Simulation summary

unsaturated bond on a Si atom bonded to three O atoms, close to the interface of SiO2 on Si0.75Ge0.25(001) strained to match Si, 3.6 Å into the amorphous SiO2 from interface 2, total charge 0, reaction: Si• + HCl → Si-Cl + H / RPBE + transition-state theory with a kT/h prefactor (remark: one path at one site in one model; the released atom ends up bonded, not free; an end point may not be fully relaxed; more than one step, with one saddle converged; not checked against measurements) / decadic logarithm of the ZPVE-corrected rate constant of the reverse reaction in s⁻¹ at 125 °C: -6.0 / decadic logarithm of the ZPVE-corrected rate constant of the reverse reaction in s⁻¹ at 400 °C: 1.9